Q: What does PBEsol give for SrCoO6At (space group P312, #149)?
A: The formation energy from the elements is -1.27 eV/atom.

Q: What does PBEsol give for Y2TaNbO8 (space group P2, #3)?
A: The average ε∞ is 4.857 and the static refractive index n(0) averaged over directions is 2.204.

Task: estimate the HSE06+D3 result for BiSb3S2Se2Te2 (space group Pm, #6).
Answer: crystal density 6.037 g cm⁻³, average nearest-neighbor distance 2.767 Å, lattice constant a 7.054 Å, lattice parameter b 4.069 Å, cell length c 10.44 Å and lattice parameter β (conventional cell) 105.2 degrees

Q: What does HSE06 give for a neutral cesium monovacancy (VCs) in Cs2NaAsBr6 (space group Fm-3m, #225) (30 atoms per supercell)?
A: The calculated max. energy gap near EF is 3.066 eV and the calculated highest occupied to lowest unoccupied eigenvalue gap is 0.000 eV.